According to AM05, HfTa2Si2 (P4/mbm, no. 127) has a DOS within ~0.4 eV of E_F of 0.301 states/eV per atom.
At the SG4 level, Ta4Mo3Ir (Pmmm) shows a DOS within ~0.4 eV of E_F of 0.545 states/eV per atom.
According to SG4, a V_Ti^0 center in Zr3TiO (Pm-3m, no. 221) (cell size N_atoms = 35) has a DOS within ~0.4 eV of E_F of 0.961 states/eV per atom.
According to DFT (PBEsol), a V_Rh^0 center in W2Rh3Co3 (P-6m2, no. 187) (cell size N_atoms = 24) has a DOS within ~0.4 eV of E_F of 0.805 states/eV per atom, a spin polarization near the Fermi level of -5.16 %, a total spin moment per cell of 3.121 μB and a maximum site-projected spin moment of 0.643 μB.
At the hybrid DFT (HSE06) level, a V_Zr^0 center in Zr2NbSi2 (P4/mbm, no. 127) (cell size N_atoms = 30) shows a DOS within ~0.4 eV of E_F of 0.416 states/eV per atom.
At the rev-vdW-DF2 level, a Ga_Rh^0 center in Mg2RhGa (P63/mmc, no. 194) (cell size N_atoms = 32) shows a DOS within ~0.4 eV of E_F of 0.414 states/eV per atom.
At the DFT (LDA) level, Ir3Sn4 (P-1) shows a DOS within ~0.4 eV of E_F of 0.535 states/eV per atom.
At the DFT (PBEsol) level, a Ga_Sn center in Sn2Si3C2Ge3 (C2, no. 5) (1-in-6 replacement) shows a DOS within ~0.4 eV of E_F of 0.223 states/eV per atom.
At the DFT (r2SCAN) level, Y6Al2O (Fm-3m) shows a DOS within ~0.4 eV of E_F of 0.866 states/eV per atom.
According to DFT (PBEsol), GaAlSb2 (C222) has a DOS within ~0.4 eV of E_F of 0.372 states/eV per atom.
At the DFT (PBEsol) level, a V_Mg^0 center in BaMgAuAg (R3m, no. 160) (cell size N_atoms = 32) shows a DOS within ~0.4 eV of E_F of 0.481 states/eV per atom.
According to DFT (PBEsol), an Ag_Mn center (11-fold site) in Mn2Ge (P63/mmc, no. 194) (8.33% Ag-doped) has a DOS within ~0.4 eV of E_F of 0.868 states/eV per atom, a spin polarization near the Fermi level of -8.71 %, a total spin moment per cell of 21.69 μB and a maximum site-projected spin moment of 2.051 μB.
According to DFT (r2SCAN), an Au_Mo center (11-fold site) in Mo3Al8 (C2/m, no. 12) (1-in-9 replacement) has a DOS within ~0.4 eV of E_F of 0.252 states/eV per atom.
According to DFT (r2SCAN), Ta8RuAlC6 (P-6m2, no. 187) has a DOS within ~0.4 eV of E_F of 0.347 states/eV per atom.
According to r²SCAN+D3(BJ), a Bi_Nb center (site 1 of 2) in Hf2ZrNb2S10 (P3m1, no. 156) (1-in-6 replacement) has a DOS within ~0.4 eV of E_F of 0.336 states/eV per atom.
According to MS-B86bl, Y2Pd3Ga4Al (P-4m2, no. 115) has a DOS within ~0.4 eV of E_F of 0.481 states/eV per atom.
At the vdW-DF3-opt2 level, a V_Sn^0 center (3-fold site) in Ca3Pd2Sn3 (P-1, no. 2) (cell size N_atoms = 32) shows a DOS within ~0.4 eV of E_F of 0.436 states/eV per atom.
According to DFT (PBEsol), a Li_Zn center in ordered SrMg0.5Zn0.5 (P4/mmm, no. 123) (25% Li-doped) has a DOS within ~0.4 eV of E_F of 0.818 states/eV per atom.
According to HSEsol, Hf3S2SeTe3 (Cm, no. 8) has a DOS within ~0.4 eV of E_F of 0.088 states/eV per atom.
According to DFT (r2SCAN), a Ge_Si center in La4Si2Sb (I-42d, no. 122) (1-in-8 replacement) has a DOS within ~0.4 eV of E_F of 0.698 states/eV per atom.
According to hybrid DFT (HSE06), Ca2RuIr3Si4 (P-4m2, no. 115) has a DOS within ~0.4 eV of E_F of 0.349 states/eV per atom.
At the AM05 level, Sc2CuAuGa2 (Pmc21, no. 26) shows a DOS within ~0.4 eV of E_F of 0.575 states/eV per atom.
At the hybrid DFT (HSE06) level, a Sn_Al center (3-fold site) in BaSr4InAl5 (P-6m2, no. 187) (1-in-20 replacement) shows a DOS within ~0.4 eV of E_F of 0.483 states/eV per atom.
At the r²SCAN+rVV10 level, NbCoP (P31m, no. 157) shows a DOS within ~0.4 eV of E_F of 0.708 states/eV per atom.
According to hybrid DFT (HSE06), a neutral Cu interstitial in HfZrCu2Sn4 (P4mm) (32-atom cell) has a DOS within ~0.4 eV of E_F of 0.309 states/eV per atom.
According to DFT (PBEsol), a La_Eu center in Eu2MgSi2O7 (P-421m, no. 113) (1-in-8 replacement) has a DOS within ~0.4 eV of E_F of 0.541 states/eV per atom, a spin polarization near the Fermi level of 60.49 %, a total spin moment per cell of 49.45 μB and a maximum site-projected spin moment of 6.795 μB.
According to DFT (PBEsol), NiAl2O4 spinel has a DOS within ~0.4 eV of E_F of 0.430 states/eV per atom, a spin polarization near the Fermi level of -99.95 % and a maximum site-projected spin moment of 1.530 μB.
According to DFT (r2SCAN), an Al_Sn^0 center in Pt9AlSn2 (P4/mmm, no. 123) (cell size N_atoms = 24) has a DOS within ~0.4 eV of E_F of 0.466 states/eV per atom.
According to hybrid DFT (HSE06), Ag3Sn (P63/mmc, no. 194) has a DOS within ~0.4 eV of E_F of 0.190 states/eV per atom.
At the DFT (r2SCAN) level, RbO8 (P4/mmm, no. 123) shows a DOS within ~0.4 eV of E_F of 0.400 states/eV per atom.
According to DFT (r2SCAN), a Mn_Cu center in LuCuAs2 (P4/nmm, no. 129) (1-in-8 replacement) has a DOS within ~0.4 eV of E_F of 0.194 states/eV per atom, a spin polarization near the Fermi level of 7.74 %, a total spin moment per cell of 4.537 μB and a maximum site-projected spin moment of 3.906 μB.
At the MS-B86bl level, Hf3ZrN (Pm-3m, no. 221) shows a DOS within ~0.4 eV of E_F of 0.819 states/eV per atom.